At the DFT (PBEsol) level, the orthorhombic Ti3Sn (010) surface (15.6 Å film) shows a density of electronic states g(E) within roughly 0.2 eV on either side of the Fermi level of 1.189 states/eV per atom. At the DFT (PBEsol) level, the CoPdNi2 (11-20) surface (P3m1) (3.9 Å film) shows a density of electronic states g(E) within roughly 0.2 eV on either side of the Fermi level of 1.512 states/eV per atom, a near-EF spin polarization of -77.69 % and a max. atomic spin moment ms of 2.013 Bohr magnetons. According to PBEsol+SOC, GdPt2In (P63/mmc) has a density of electronic states g(E) within roughly 0.2 eV on either side of the Fermi level of 0.541 states/eV per atom, a max. atomic spin moment ms of 6.774 Bohr magnetons and a max. abs. orbital moment on a single atom of 0.031 Bohr magnetons. According to r²SCAN+rVV10, the Co2ZnAl3 (101) surface (P4/mmm) (10.9 Å film) has a density of electronic states g(E) within roughly 0.2 eV on either side of the Fermi level of 0.297 states/eV per atom, a near-EF spin polarization of 27.56 % and a max. atomic spin moment ms of 1.508 Bohr magnetons. At the hybrid DFT (HSE06) level, ordered Cr2In0.5Al0.5C (P-6m2) shows a density of electronic states g(E) within roughly 0.2 eV on either side of the Fermi level of 0.323 states/eV per atom. According to hybrid DFT (HSE06), a film, in (110) orientation, of MnFe2Ge (about 8 Å thick, with Co for the outermost Fe) has a density of electronic states g(E) within roughly 0.2 eV on either side of the Fermi level of 0.238 states/eV per atom, a near-EF spin polarization of 5.79 % and a max. atomic spin moment ms of 4.045 Bohr magnetons. According to hybrid DFT (HSE06), the (100) surface of Ag4Zn (C2/m) (9.5 Å film) has a density of electronic states g(E) within roughly 0.2 eV on either side of the Fermi level of 0.248 states/eV per atom. According to DFT (PBEsol), the WPt2Ni (100) surface (I4/mmm) (9.5 Å film) has a density of electronic states g(E) within roughly 0.2 eV on either side of the Fermi level of 0.745 states/eV per atom. At the vdW-DF3-opt2 level, the (100) surface of ScCoBN (P4/nmm) (4.9 Å film) shows a density of electronic states g(E) within roughly 0.2 eV on either side of the Fermi level of 0.712 states/eV per atom. According to DFT (r2SCAN), the Ti2VGe2 (101) surface (P4/mbm) (7.7 Å film) has a density of electronic states g(E) within roughly 0.2 eV on either side of the Fermi level of 0.729 states/eV per atom. At the hybrid DFT (HSE06) level, the (100) surface of CoAgAl2 (I-4m2) (11.0 Å film) shows a density of electronic states g(E) within roughly 0.2 eV on either side of the Fermi level of 0.196 states/eV per atom. According to DFT (LDA), HfTiPdCu (P4mm) has a density of electronic states g(E) within roughly 0.2 eV on either side of the Fermi level of 0.553 states/eV per atom. At the DFT (PBEsol) level, the Zr6GaBi2 (10-10) surface (P-62m) (6.6 Å film) shows a density of electronic states g(E) within roughly 0.2 eV on either side of the Fermi level of 1.359 states/eV per atom. At the N12 level, a film, in (100) orientation, of Fe2Co3Ni2 (about 8 Å thick (on the ordered crystal's own axes), with Cu for the outermost Fe) shows a density of electronic states g(E) within roughly 0.2 eV on either side of the Fermi level of 1.192 states/eV per atom, a near-EF spin polarization of -71.25 % and a max. atomic spin moment ms of 2.471 Bohr magnetons. According to r²SCAN+D3(BJ)-ATM, the Ba6PdAg5 (010) surface (Cmmm) (16.7 Å film) has a density of electronic states g(E) within roughly 0.2 eV on either side of the Fermi level of 0.900 states/eV per atom. At the DFT (PBEsol) level, RhNiZn2 (Fm-3m) shows a density of electronic states g(E) within roughly 0.2 eV on either side of the Fermi level of 0.349 states/eV per atom and a mean Fermi velocity ⟨vF⟩ of 5.439 10⁵ m/s.